r2SCAN+rVV10 gives C15H15NO8 (space group P-1, #2) a C 2p electron count per atom (filled states) of 2.6, a C 2p-band center vs. VBM (occupied states) of -4.98 eV, a H 1s electron count per atom (filled states) of 0.7, a H 1s-band center vs. VBM (occupied states) of -5.35 eV, an O 2p electron count per atom (filled states) of 4.4 and an O 2p-band center vs. VBM (occupied states) of -3.87 eV.
DFT-r2SCAN predicts that RbKH2Cl4 (space group I422, #97) has a Rb 4p electron count per atom (filled states) of 6.0, a Rb 4p-band center vs. VBM (occupied states) of -8.17 eV, a K 3p electron count per atom (filled states) of 6.0, a K 3p-band center vs. VBM (occupied states) of -11.31 eV, a H 1s electron count per atom (filled states) of 0.5 and a H 1s-band center vs. VBM (occupied states) of -4.43 eV.
DFT-r2SCAN gives Sr2Ir3CuGa4 (space group P-4m2, #115) an Ir 5d electron count per atom (filled states) of 8.3, a barycentre of the filled part of the Ir 5d band referenced to the Fermi energy of -2.48 eV, a Cu 3d electron count per atom (filled states) of 9.7, a barycentre of the filled part of the Cu 3d band referenced to the Fermi energy of -3.35 eV, a Ga 4s electron count per atom (filled states) of 1.3 and a barycentre of the filled part of the Ga 4s band referenced to the Fermi energy of -6.87 eV.
DFT-r2SCAN gives TiNb3Ga4 (space group Pmn2_1, #31) a Ga 4p electron count per atom (filled states) of 2.2 and a barycentre of the filled part of the Ga 4p band referenced to the Fermi energy of -3.39 eV.
DFT-r2SCAN gives HfIr3 (space group Pm-3m, #221) a Hf 5d electron count per atom (filled states) of 3.1, a barycentre of the filled part of the Hf 5d band referenced to the Fermi energy of -3.28 eV, an Ir 5d electron count per atom (filled states) of 7.9 and a barycentre of the filled part of the Ir 5d band referenced to the Fermi energy of -3.03 eV.
DFT-r2SCAN gives YRh2Al3 (space group P6/mmm, #191) an Y 4d electron count per atom (filled states) of 1.9, a barycentre of the filled part of the Y 4d band referenced to the Fermi energy of -2.13 eV, a Rh 4d electron count per atom (filled states) of 8.5, a barycentre of the filled part of the Rh 4d band referenced to the Fermi energy of -2.72 eV, an Al 3p electron count per atom (filled states) of 2.2 and a barycentre of the filled part of the Al 3p band referenced to the Fermi energy of -3.51 eV.
DFT-r2SCAN gives La2Ir5Ge3 (space group Ibam, #72) a La 5d electron count per atom (filled states) of 2.1, a barycentre of the filled part of the La 5d band referenced to the Fermi energy of -3.03 eV, a La 4f electron count per atom (filled states) of 0.2, a barycentre of the filled part of the La 4f band referenced to the Fermi energy of -2.07 eV, an Ir 5d electron count per atom (filled states) of 8.0 and a barycentre of the filled part of the Ir 5d band referenced to the Fermi energy of -2.96 eV.
r2SCAN+rVV10 gives CaLa3Bi4 (space group Pm-3m) a La 5d electron count per atom (filled states) of 2.0, a La 4f electron count per atom (filled states) of 0.2, a barycentre of the filled part of the La 4f band referenced to the Fermi energy of -0.68 eV, a Bi 6s electron count per atom (filled states) of 1.7, a barycentre of the filled part of the Bi 6s band referenced to the Fermi energy of -9.74 eV and a Bi 6p electron count per atom (filled states) of 4.0.
DFT-r2SCAN predicts that Fe8Sn (space group I4/mmm, #139) has a Fe 3d electron count per atom (filled states) of 6.8, a barycentre of the filled part of the Fe 3d band referenced to the Fermi energy of -2.68 eV, a Sn 5s electron count per atom (filled states) of 1.5, a barycentre of the filled part of the Sn 5s band referenced to the Fermi energy of -8.85 eV, a Sn 5p electron count per atom (filled states) of 3.4 and a barycentre of the filled part of the Sn 5p band referenced to the Fermi energy of -4.37 eV.
r2SCAN+rVV10 predicts that Ba2AuP2 (space group C2/m, #12) has a Ba 5p electron count per atom (filled states) of 6.0, a barycentre of the filled part of the Ba 5p band referenced to the Fermi energy of -14.00 eV, an Au 5d electron count per atom (filled states) of 9.6, a barycentre of the filled part of the Au 5d band referenced to the Fermi energy of -5.46 eV, a P 3p electron count per atom (filled states) of 4.5 and a barycentre of the filled part of the P 3p band referenced to the Fermi energy of -2.88 eV.
DFT-r2SCAN gives Cu5InSi (space group P4/mmm, #123) a Si 3p electron count per atom (filled states) of 3.5 and a barycentre of the filled part of the Si 3p band referenced to the Fermi energy of -4.06 eV.
DFT-r2SCAN predicts that Sc2Pt2Al3Ge (space group Cm, #8) has a Ge 4s electron count per atom (filled states) of 1.3, a barycentre of the filled part of the Ge 4s band referenced to the Fermi energy of -9.44 eV, a Ge 4p electron count per atom (filled states) of 3.0 and a barycentre of the filled part of the Ge 4p band referenced to the Fermi energy of -3.93 eV.
DFT-r2SCAN predicts that La2Au4Ga3Sb (space group P-4m2, #115) has a Sb 5p electron count per atom (filled states) of 3.4 and a barycentre of the filled part of the Sb 5p band referenced to the Fermi energy of -3.86 eV.
r2SCAN+rVV10 predicts that Ca2In4Bi3 (space group C2/m, #12) has an In 5s electron count per atom (filled states) of 1.4, a barycentre of the filled part of the In 5s band referenced to the Fermi energy of -4.98 eV, an In 5p electron count per atom (filled states) of 2.0, a Bi 6s electron count per atom (filled states) of 1.8, a barycentre of the filled part of the Bi 6s band referenced to the Fermi energy of -10.85 eV and a Bi 6p electron count per atom (filled states) of 3.5.
r2SCAN+rVV10 gives Sr2PdAu3Sb4 (space group P-4m2, #115) a Pd 4d electron count per atom (filled states) of 9.5, a barycentre of the filled part of the Pd 4d band referenced to the Fermi energy of -2.91 eV, an Au 5d electron count per atom (filled states) of 9.7, a barycentre of the filled part of the Au 5d band referenced to the Fermi energy of -5.21 eV, a Sb 5s electron count per atom (filled states) of 1.8 and a barycentre of the filled part of the Sb 5s band referenced to the Fermi energy of -9.69 eV.
r2SCAN+rVV10 predicts that C18H17N3OS (space group P-1, #2) has a C 2p electron count per atom (filled states) of 2.8, a C 2p-band center vs. VBM (occupied states) of -4.65 eV, a H 1s electron count per atom (filled states) of 0.7, a H 1s-band center vs. VBM (occupied states) of -5.15 eV, an O 2p electron count per atom (filled states) of 4.6 and an O 2p-band center vs. VBM (occupied states) of -3.38 eV.
r2SCAN+rVV10 predicts that Ag2PtBr6 (space group R-3, #148) has an Ag 4d electron count per atom (filled states) of 9.9, an Ag 4d-band center vs. VBM (occupied states) of -1.98 eV, a Pt 5d electron count per atom (filled states) of 8.3, a Pt 5d-band center vs. VBM (occupied states) of -3.93 eV, a Br 4p electron count per atom (filled states) of 5.3 and a Br 4p-band center vs. VBM (occupied states) of -2.52 eV.
DFT-r2SCAN gives TiFe6Ge6 (space group P6/mmm, #191) a Ti 3d electron count per atom (filled states) of 3.0, a barycentre of the filled part of the Ti 3d band referenced to the Fermi energy of -1.59 eV, a Fe 3d electron count per atom (filled states) of 6.8, a barycentre of the filled part of the Fe 3d band referenced to the Fermi energy of -2.87 eV, a Ge 4s electron count per atom (filled states) of 1.5 and a barycentre of the filled part of the Ge 4s band referenced to the Fermi energy of -9.27 eV.
DFT-r2SCAN gives ScTi3Rh12 (space group P4/mmm, #123) a Sc 3d electron count per atom (filled states) of 1.8, a barycentre of the filled part of the Sc 3d band referenced to the Fermi energy of -2.49 eV, a Ti 3d electron count per atom (filled states) of 2.7, a barycentre of the filled part of the Ti 3d band referenced to the Fermi energy of -2.44 eV, a Rh 4d electron count per atom (filled states) of 8.2 and a barycentre of the filled part of the Rh 4d band referenced to the Fermi energy of -2.77 eV.
r2SCAN+rVV10 gives RbTe2F9 (space group P-1, #2) a Rb 4p electron count per atom (filled states) of 6.0, a Rb 4p-band center vs. VBM (occupied states) of -7.34 eV, a Te 5s electron count per atom (filled states) of 1.6, a Te 5s-band center vs. VBM (occupied states) of -7.45 eV, a Te 5p electron count per atom (filled states) of 1.5 and a Te 5p-band center vs. VBM (occupied states) of -4.51 eV.
DFT-r2SCAN predicts that WNi6Pt2 (space group P-1) has a W 5d electron count per atom (filled states) of 5.0, a barycentre of the filled part of the W 5d band referenced to the Fermi energy of -3.70 eV, a Ni 3d electron count per atom (filled states) of 8.8, a barycentre of the filled part of the Ni 3d band referenced to the Fermi energy of -1.98 eV, a Pt 5d electron count per atom (filled states) of 8.9 and a barycentre of the filled part of the Pt 5d band referenced to the Fermi energy of -4.22 eV.
r2SCAN+rVV10 gives C13H13NO2 (space group Cc, #9) a C 2p electron count per atom (filled states) of 2.8, a C 2p-band center vs. VBM (occupied states) of -4.75 eV, a H 1s electron count per atom (filled states) of 0.7, a H 1s-band center vs. VBM (occupied states) of -5.21 eV, an O 2p electron count per atom (filled states) of 4.6 and an O 2p-band center vs. VBM (occupied states) of -2.95 eV.
r2SCAN+rVV10 gives CsK2RhCl6 (space group Pmmn, #59) a Cs 5p electron count per atom (filled states) of 6.0, a Cs 5p-band center vs. VBM (occupied states) of -7.49 eV, a K 3p electron count per atom (filled states) of 6.0, a K 3p-band center vs. VBM (occupied states) of -12.48 eV, a Rh 4d electron count per atom (filled states) of 7.6 and a Rh 4d-band center vs. VBM (occupied states) of -1.91 eV.
DFT-r2SCAN predicts that SrHgCdF6 (space group P-31c) has a Hg 5d electron count per atom (filled states) of 9.9, a Hg 5d-band center vs. VBM (occupied states) of -3.41 eV, a Cd 4d electron count per atom (filled states) of 10, a Cd 4d-band center vs. VBM (occupied states) of -4.98 eV, a F 2p electron count per atom (filled states) of 5.8 and a F 2p-band center vs. VBM (occupied states) of -1.88 eV.
DFT-r2SCAN gives CaPd4Ga2Al (space group R-3m) a Pd 4d electron count per atom (filled states) of 9.4, a barycentre of the filled part of the Pd 4d band referenced to the Fermi energy of -3.61 eV, a Ga 4s electron count per atom (filled states) of 1.2, a barycentre of the filled part of the Ga 4s band referenced to the Fermi energy of -6.93 eV, a Ga 4p electron count per atom (filled states) of 2.3 and a barycentre of the filled part of the Ga 4p band referenced to the Fermi energy of -3.21 eV.
DFT-r2SCAN gives Sc5Sb4Se (space group Immm, #71) a Sc 3d electron count per atom (filled states) of 1.8, a barycentre of the filled part of the Sc 3d band referenced to the Fermi energy of -2.68 eV, a Sb 5s electron count per atom (filled states) of 1.6, a barycentre of the filled part of the Sb 5s band referenced to the Fermi energy of -9.76 eV, a Sb 5p electron count per atom (filled states) of 4.0 and a barycentre of the filled part of the Sb 5p band referenced to the Fermi energy of -2.87 eV.
DFT-r2SCAN predicts that Na2Mg2FeH8 (space group Pbam, #55) has a Fe 3d electron count per atom (filled states) of 7.3, a Fe 3d-band center vs. VBM (occupied states) of -0.84 eV, a H 1s electron count per atom (filled states) of 1.5 and a H 1s-band center vs. VBM (occupied states) of -3.68 eV.
DFT-r2SCAN predicts that Zr4O5N2 (space group P1) has a Zr 4d electron count per atom (filled states) of 1.8, a Zr 4d-band center vs. VBM (occupied states) of -3.84 eV, an O 2p electron count per atom (filled states) of 4.9, an O 2p-band center vs. VBM (occupied states) of -3.73 eV, a N 2p electron count per atom (filled states) of 4.2 and a N 2p-band center vs. VBM (occupied states) of -1.85 eV.
r2SCAN+rVV10 predicts that Na3Nd2DyTe6 (space group C2/m, #12) has a Nd 5d electron count per atom (filled states) of 1.9, a Dy 5d electron count per atom (filled states) of 1.9, a Te 5s electron count per atom (filled states) of 1.7, a Te 5s-band center vs. VBM (occupied states) of -10.16 eV, a Te 5p electron count per atom (filled states) of 4.8 and a Te 5p-band center vs. VBM (occupied states) of -1.72 eV.
DFT-r2SCAN predicts that KSrAsO4 (space group P2_12_12_1, #19) has a K 3p electron count per atom (filled states) of 6.0, a K 3p-band center vs. VBM (occupied states) of -11.27 eV, an As 4s electron count per atom (filled states) of 0.5, an As 4s-band center vs. VBM (occupied states) of -7.39 eV, an As 4p electron count per atom (filled states) of 1.2 and an As 4p-band center vs. VBM (occupied states) of -3.95 eV.
r2SCAN+U gives Ca3Ni2O6 (space group I4/mmm, #139) a Ni 3d electron count per atom (filled states) of 8.1, a barycentre of the filled part of the Ni 3d band referenced to the Fermi energy of -3.59 eV, an O 2p electron count per atom (filled states) of 5.2 and a barycentre of the filled part of the O 2p band referenced to the Fermi energy of -2.50 eV.
DFT-r2SCAN predicts that VNi14Ga (space group P4/mmm, #123) has a Ga 4p electron count per atom (filled states) of 2.7 and a barycentre of the filled part of the Ga 4p band referenced to the Fermi energy of -4.56 eV.